First-principles data

Crystal & Space group & Case & Method & Remark & Result \\
\hline
t-tellurium & - & -0.8% uniaxial strain along [1-100] & revPBE & doubtful: the differences between the cells may be largely numerical noise or rounding & lowest Γ-point phonon frequency excluding acoustic modes (imaginary reported as negative) 80.98 1/cm \\
Nb2TiTaO8 & Cm & on the lattice of Nb2TiVO8 & DFT (PBEsol) & - & mean nearest-neighbour (NN) spacing 1.901 angstrom; average Ta-site bond length (6 nearest neighbors) 2.012 angstrom \\